[DFT (r2SCAN)] Ca2Cu4PSi3 (P4mm) (remark: metallic, and in good metals electrons carry most of the heat): B/G = 1.55, longitudinal elastic wave velocity (v_l) = 6.33 km s⁻¹, shear-wave speed c_s = 3.72 km s⁻¹, average acoustic velocity = 4.13 km s⁻¹, Debye temperature θ_D = 489 K, amorphous limit of the lattice thermal conductivity = 1.2 W m-1 K-1
[DFT (r2SCAN)] Ga2MgPt2Sc (P-3m1) (remark: metallic, and in good metals electrons carry most of the heat): B/G = 2.76, longitudinal elastic wave velocity (v_l) = 4.28 km s⁻¹, shear-wave speed c_s = 2.11 km s⁻¹, average acoustic velocity = 2.37 km s⁻¹, Debye temperature θ_D = 276 K, amorphous limit of the lattice thermal conductivity = 0.72 W m-1 K-1
[r2SCAN+rVV10] CuZrF6·4H2O (P2_1/c): B/G = 1.42, longitudinal elastic wave velocity (v_l) = 3.86 km s⁻¹, shear-wave speed c_s = 2.33 km s⁻¹, average acoustic velocity = 2.57 km s⁻¹, Debye temperature θ_D = 359 K, amorphous limit of the lattice thermal conductivity = 1.0 W m-1 K-1
[DFT (r2SCAN)] Au4TiY (P4/mmm) (remark: metallic, and in good metals electrons carry most of the heat): B/G = 3.27, longitudinal elastic wave velocity (v_l) = 3.68 km s⁻¹, shear-wave speed c_s = 1.71 km s⁻¹, average acoustic velocity = 1.93 km s⁻¹, Debye temperature θ_D = 216 K, amorphous limit of the lattice thermal conductivity = 0.56 W m-1 K-1